DFT results

At the PBEsol level, a (11-20) slab of rhombohedral BaSrNF (space group R3m) (film 5.8 angstroms in thickness) shows a surface energy of 0.83 J/m².
According to PBE+D4, the (11-20) surface of Ca2NBr (space group R-3m) (5.5 Å film) has an electron affinity of 2.32 eV.
According to PBE+D3(BJ), a sheet of β-HfNI (thickness of 2 layers) has a mean distance to the nearest neighbour of 2.443 Å, a height between the outermost atoms of 17.33 Å and a mean spacing of the layers of 10.40 Å.
According to PBE, a (11-20) slab of wurtzite SiC (film thickness: 9.3 Å, termination: H) has a distance between the film's outermost nuclei other than H of 7.693 Å and a shortest distance between two atoms other than H of 1.876 Å.